Simulation summary

With HSE06, we obtain for ErPdAsP [P4/nmm] a net moment of 0.80 μB/atom. With r²SCAN, we obtain for Pb substituting for Fe (next to 4 Fe and 4 Si) in Fe3Si [Fm-3m] (1 in 24) a lattice constant a of 5.725 Å, a mean distance from the doped site to its 8 nearest neighbours of 2.686 Å and a change in volume per atom of 5.683 %. Calculations on the neutral B interstitial in LaPtAs [P6$_{3}$/mmc] (24-atom simulation cell) with PBEsol yield a density of states within about 0.4 eV of the Fermi level of 0.372 states/eV per atom. With MACE-MPA-0 (machine-learned potential), we obtain for Si substituting for Ga in Sc$_{3}$Rh$_{4}$Ga [R$\bar{3}$m] (site fraction 1/4) a substitution energy of 0.15 eV. Calculations on P substituting for S in CuAlSSe [Cc] (1 in 10) with HSE06 yield a theoretical widest gap near the Fermi level of 2.450 eV and a theoretical gap between filled and empty levels of 0.000 eV. Calculations on VMo$_{2}$ [I4/mmm] with HSE06 yield a density of states within about 0.2 eV of the Fermi level of 0.392 states/eV per atom and a mean Fermi velocity of 8.108 10⁵ m/s. Calculations on the (010) NiAgSe$_{3}$ surface [C2/m] (film 5.8 angstroms in thickness) with BEEF-vdW yield a density of states within about 0.2 eV of the Fermi level of 0.337 states/eV per atom. With PBEsol, we obtain for Ti substituting for Hf (site 3 of 3) in Hf$_{5}$N$_{2}$ [P$\bar{1}$] (site fraction 1/20) a substitution energy of 0.06 eV. Calculations on Zn substituting for Al (site 5 of 5) in La2AuAl7 [C222] (1 in 21) with AM05 yield a density of states within about 0.4 eV of the Fermi level of 0.314 states/eV per atom. Calculations on TiTaWAl [F$\bar{4}$3m] with r²SCAN yield a lattice constant a of 6.396 Å. With LDA, we obtain for ZnGeSbAs [I2$_{1}$2$_{1}$2$_{1}$] a shear modulus (Hill average) of 34.06 GPa, a Young's modulus (Hill average) of 87.27 GPa, a highest zone-centre vibration of the computed cell of 255.3 cm⁻¹, a Poisson's ratio (Hill average) of 0.281, a longitudinal speed of sound in a polycrystal of 4.469 km/s and a transverse speed of sound in a polycrystal of 2.465 km/s. With MVS, we obtain for LaMn2SiN [Cmcm] (remark: not the ground state) a density of states within about 0.4 eV of the Fermi level of 0.646 states/eV per atom, a spin polarisation near the Fermi level of 2.10 % and a largest spin moment on one atom of 2.833 μB. Calculations on Ag$_{3}$InGa$_{2}$Se$_{6}$ [C2/m] with PBEsol yield a density of states within about 0.4 eV of the Fermi level of 0.351 states/eV per atom and an energy of mixing from AgInSe2 and AgGaSe2 in the R-3m structure of 5.795 meV/atom. Calculations on the (100) Ca$_{2}$AsH surface [P4/nmm] (film 10.9 angstroms in thickness) with r²SCAN+D3(BJ) yield a theoretical band gap of 1.40 eV. With HSE06, we obtain for a neutral Au-on-Pd antisite (next to 4 Au, 6 Pd and 2 Sb) in Pd5Au2Sb [C2/m] (32-atom cell, from the pure elements) (remark: doubtful: it includes the strain energy of another functional's geometry) a defect formation energy of 0.62 eV. With r²SCAN+D3(BJ), we obtain for Pt$_{4}$S$_{3}$Se$_{3}$Te$_{2}$ [P1] a lattice constant a of 3.737 Å, a lattice constant b of 6.467 Å and a lattice constant c of 11.04 Å. With PET-OMat-S (machine-learned potential), we obtain for MnNiZn$_{4}$Cd$_{2}$ [P4/mmm] an energy of formation of 0.04 eV/atom. Calculations on Lu substituting for Y in YTaN$_{2}$ [R$\bar{3}$m] (site fraction 1/7) with OFR2 (remark: doubtful: it includes the strain energy of another functional's geometry) yield a substitution energy of -0.07 eV. With HSE06, we obtain for the (100) CaRuGa$_{2}$ surface [Pnma] (film 3.7 angstroms in thickness) a density of states within about 0.2 eV of the Fermi level of 0.598 states/eV per atom. With r²SCAN, we obtain for Ge substituting for In in AgInHfS4 [Imma] (1 in 4) a substitution energy of 1.66 eV. With r²SCAN+SOC, we obtain for the (001) surface plane of RbSrCl3 [Pnma] (7.6 Å thick film) (remark: doubtful: it includes the strain energy of another functional's geometry) a surface energy of 0.28 J/m2. With vdW-DF-C09, we obtain for a neutral Pd-on-Au antisite (site 1 of 2) in La8Ir3PdAu4 [R-3m] (32-atom cell) a density of states within about 0.4 eV of the Fermi level of 0.557 states/eV per atom. Calculations on a freestanding sheet of MoTe$_{2}$ with LAK yield an energy of formation of -0.21 eV/atom. With HSE06, we obtain for the (100) LiFeO$_{3}$ surface [Pnna] (film 7.1 angstroms in thickness) (remark: not the ground state) a net moment of 0.60 μB/atom.